[HSE06, on the structure from r2SCAN] Co1 F6 K3 (Fm-3m): ε∞ (HSE06) = 2.09